First-principles data

Formula	Space group	System	Method	Remark	Result
tetragonal LaMn2Si2C	P4/mmm, No. 123	spins ferromagnetic	GGA-PBEsol	-	computed energy band gap 0.00 eV
triclinic SbPS2Se2	P1, No. 1	-	LDA	-	average electron effective mass 0.28 m₀
CdZn2S2Se	R3m	-	Stillinger-Weber (force field)	-	average volume per atom 22.2 Å^3/atom
CaSnBr4	C2/m	-	TASK	-	computed minimum direct energy gap 3.902 eV
tetragonal Hf2MnAu9	P4/mmm, No. 123	-	PET-OMat-S (machine-learned potential)	without LO-TO splitting	highest Γ-point phonon frequency 137 cm^-1
monoclinic W2MoS4Te2	Cm, No. 8	-	PET-MAD-S 1.6+D3(BJ) (machine-learned potential)	-	E_form -0.71 eV/atom
tetragonal LuMn2Sn2	I4/mmm, No. 139	-4.5% biaxial strain in the (100) plane	HSE	not the ground state	DOS within ~0.2 eV of EF 0.526 states/eV per atom; max. atomic spin moment ms 4.292 μB; E_strain 30.87 meV per atom; average in-plane stress (tensile positive) -4.984 GPa
rhombohedral CrSiS3	R-3, No. 148	-	LDA	not the ground state	magnetic moment 0.60 Bohr magnetons per atom